DFT results

compound	system	method	remark	longest O-C bond length within the adsorbate [Å]	longest C-F bond length within the adsorbate [Å]
Cu(hfac)(cod) adsorbed on Al-terminated θ-CuAl2(001) precovered with 13.7 H per nm²	1.83 nm² cell, cod: 1,5-cyclooctadiene, hfac: hexafluoroacetylacetonate	rev-vdW-DF2	the surface itself rearranges; the layer rearranges into a higher form than its reference, and a lower one may exist; an adsorbed state may be short-lived; it may split as it lands; may include a further rebuilding of the surface	1.45	1.38